Calculated properties

compound & space group & case & functional & theoretical band gap [eV] \\
\hline
monoclinic SrTa2S5O & Cm & uniaxial [001] strain of +2%, laterally clamped & HSE06 & 2.1 \\